Calculated properties

zinc-blende ZnS in F-43m, Cr on Zn's site by DD-RSH-CAM (remark: this method missed its lab check on levels) -> zero-phonon energy for electron capture at a centre of charge +1 3.10 eV, reorganization energy for electron capture by the q = +1 defect 0.52 eV, ⟨ħω⟩ (e⁻ capture, initial q = +1) 38 meV, lower bound on the electron–phonon coupling strength (Huang–Rhys S) for electron capture at defect charge +1 13.8, classical electron capture barrier ΔEb (initial charge +1) 3.23 eV, vertical emission energy for radiative electron capture by the +1 state 2.59 eV
ordered Ga0.875Al0.125As in F-43m, No. 216, Mo_Ga defect, ordered compound, not a random alloy, Wyckoff site 4a, 4 × As at d_avg = 2.46 Å by HSE06 -> ZPL position for hole capture by a center of charge 0 0.95 eV, relaxation energy for hole capture in charge state 0 0.17 eV, ⟨ħω⟩ (h⁺ capture, initial q = 0) 22 meV, lower-bound Huang-Rhys factor for capture of a hole by the defect with charge 0 7.6, classical nonradiative hole-trapping barrier (defect charge 0 before capture) 0.91 eV, free-to-bound emission peak (radiative hole capture, initial q = 0) 0.78 eV
MgZn7Se8 in F-43m, P on Se's site, an ordered alloy, on the 16e site with 3 Zn + 1 Mg neighbours at a mean 2.47 Å by DD-RSH-CAM (remark: a lower state may be missing; this method missed its lab check on levels) -> zero-phonon energy for electron capture at a centre of charge 0 2.18 eV, reorganization energy for electron capture by the q = 0 defect 0.50 eV, ⟨ħω⟩ (e⁻ capture, initial q = 0) 33 meV, lower bound on the electron–phonon coupling strength (Huang–Rhys S) for electron capture at defect charge 0 15.2, classical electron capture barrier ΔEb (initial charge 0) 1.43 eV, vertical emission energy for radiative electron capture by the 0 state 1.69 eV
Si2CN4 in Aea2, No. 41, Pt_Si defect by HSE06 -> ZPL position for hole capture by a center of charge -2 3.51 eV, relaxation energy for hole capture in charge state -2 0.76 eV, ⟨ħω⟩ (h⁺ capture, initial q = -2) 90 meV, classical nonradiative hole-trapping barrier (defect charge -2 before capture) 2.50 eV, free-to-bound emission peak (radiative hole capture, initial q = -2) 2.75 eV, luminescence band width at 300 K for capture of a hole by the defect with charge -2 0.63 eV
Mg3CdTe4 in P-43m, Sc on Cd's site, an ordered alloy by r2SCAN+rVV10 with HSE06 band edges + a polaron self-interaction correction (remark: this method missed its lab check on levels) -> ZPL position for hole capture by a center of charge 0 1.90 eV, relaxation energy for hole capture in charge state 0 0.22 eV, ⟨ħω⟩ (h⁺ capture, initial q = 0) 26 meV, lower-bound Huang-Rhys factor for capture of a hole by the defect with charge 0 8.5, classical nonradiative hole-trapping barrier (defect charge 0 before capture) 3.19 eV, luminescence band width at 300 K for capture of a hole by the defect with charge 0 0.26 eV
ordered In0.5Al0.5P in P-4m2, No. 115, Ge_P defect by r2SCAN with HSE06 band edges (remark: this method missed its lab check on levels) -> zero-phonon energy for electron capture at a centre of charge 0 1.54 eV, reorganization energy for electron capture by the q = 0 defect 0.25 eV, ⟨ħω⟩ (e⁻ capture, initial q = 0) 30 meV, lower bound on the electron–phonon coupling strength (Huang–Rhys S) for electron capture at defect charge 0 8.5, classical electron capture barrier ΔEb (initial charge 0) 1.66 eV, PL FWHM (300 K, electron capture, initial charge 0) 0.28 eV
2H-MoTe2 in P63/mmc, No. 194, Mn_i defect by HSE06 (remark: a lower state may be missing; this method missed its lab check on levels) -> zero-phonon energy for electron capture at a centre of charge +1 0.77 eV, reorganization energy for electron capture by the q = +1 defect 0.38 eV, vertical emission energy for radiative electron capture by the +1 state 0.39 eV
wurtzite BeO in P63mc, No. 186, Pt_i defect by DD-RSH-CAM (remark: a lower state may be missing; this method missed its lab check on levels) -> zero-phonon energy for electron capture at a centre of charge +1 6.68 eV, reorganization energy for electron capture by the q = +1 defect 1.25 eV, ⟨ħω⟩ (e⁻ capture, initial q = +1) 104 meV, lower bound on the electron–phonon coupling strength (Huang–Rhys S) for electron capture at defect charge +1 12.0, classical electron capture barrier ΔEb (initial charge +1) 5.92 eV, vertical emission energy for radiative electron capture by the +1 state 5.44 eV
ordered Sc0.125Al0.875N in Cm, No. 8, Li_Sc defect, alloy with an ordered atomic arrangement by DD-RSH-CAM -> zero-phonon energy for electron capture at a centre of charge -1 3.37 eV, reorganization energy for electron capture by the q = -1 defect 0.92 eV, ⟨ħω⟩ (e⁻ capture, initial q = -1) 75 meV, lower bound on the electron–phonon coupling strength (Huang–Rhys S) for electron capture at defect charge -1 12.3, classical electron capture barrier ΔEb (initial charge -1) 1.64 eV, vertical emission energy for radiative electron capture by the -1 state 2.45 eV
Ga3AlP4 in P-43m, As on Al's site, an ordered alloy by HSE06 -> zero-phonon energy for electron capture at a centre of charge +2 1.35 eV, reorganization energy for electron capture by the q = +2 defect 0.23 eV, ⟨ħω⟩ (e⁻ capture, initial q = +2) 40 meV, lower bound on the electron–phonon coupling strength (Huang–Rhys S) for electron capture at defect charge +2 5.7, classical electron capture barrier ΔEb (initial charge +2) 1.38 eV, vertical emission energy for radiative electron capture by the +2 state 1.12 eV
zinc-blende ZnSe in F-43m, Pb on Zn's site by DD-RSH-CAM -> zero-phonon energy for electron capture at a centre of charge +1 1.74 eV, reorganization energy for electron capture by the q = +1 defect 0.36 eV, ⟨ħω⟩ (e⁻ capture, initial q = +1) 23 meV, lower bound on the electron–phonon coupling strength (Huang–Rhys S) for electron capture at defect charge +1 15.8, classical electron capture barrier ΔEb (initial charge +1) 1.36 eV, vertical emission energy for radiative electron capture by the +1 state 1.39 eV